First-principles data

ZnGa2GeN4 in I-42m, (103) surface by DFT-r2SCAN -> surface formation energy 2.39 J/m2
BaGa2SiS6 in #1 by DFT-r2SCAN -> optical dielectric constant 5.08, lowest zone-center optical phonon frequency 58 cm^-1, highest zone-centre vibrational frequency including the LO shift 559 cm^-1, average frequency ω_avg of the polar lattice vibrations 75 cm^-1
rock-salt PaC, spin-orbit: if heavy by Eliashberg theory (on r²SCAN's linear response, with PBEsol's spin-orbit correction) -> isotropic Eliashberg Tc (r2SCAN, SOC-corrected where applicable) 5.4 K, r2SCAN superconducting critical temperature from the anisotropic Eliashberg equations with any spin–orbit coupling (SOC) correction applied 7.2 K, λ 0.63, ω_log 27.8 meV, linear specific heat coefficient γel (r2SCAN, incl. any SOC correction) 5.75 mJ/(mol K²), r2SCAN London penetration depth λL in the clean limit, including any SOC correction 46 nm
LuCu6Ta7O22 in #148, (01-12) slab by r²SCAN+U -> surface formation energy 1.18 J/m2
Cu15O8 in #166 by DFT-r2SCAN -> magnetization M 0.00 Bohr magnetons per atom
Na2BaS4 in #140 by an independent-particle absorption spectrum (r²SCAN+rVV10, shifted to HSE06's gap) -> calculated absorption onset relative to the band gap 0.53 eV, optical birefringence at 589 nm 0.219, refractive index at 589 nm 2.13
PdO2 in R-3m by DFT-r2SCAN -> ρ 5.48 g/cm^3, E_compound − E_competing phases 32 meV/atom, crystal binding energy relative to isolated atoms 3.68 eV atom⁻¹ [experiment: PdO2 (rutile, P42/mnm): density 7.44 g/cm³ (powder, pycnometric)]
Zr8Re in R-3, (10-11) surface by DFT-r2SCAN -> E_vac − EF 3.40 eV
PON in #29 by DFT-r2SCAN -> B0 34 GPa [experiment: PON (cristobalite-type, I-42d): bulk modulus 80 GPa (298 K, rough Birch-Murnaghan fit to all P-V data, including above the 12-20 GPa transition, synchrotron X-ray diffraction compression)]
TlLa2VMo2O12 in #2 by DFT-r2SCAN -> shear modulus of elasticity 24 GPa, Young modulus 64 GPa
La3SnO2 in #139 by r²SCAN+rVV10 -> width of the photon-energy interval showing hyperbolic behaviour 0.00 eV, CIELAB chroma C*ab 8, L* colour parameter 70, CIELAB a* 0.00, colour coordinate b* -8, plasma energy (minimum over polarisation directions) 2.08 eV
Zn5OS4 in #82 by DFT-r2SCAN -> clamped-ion permittivity ε∞ computed with the r2SCAN functional 5.39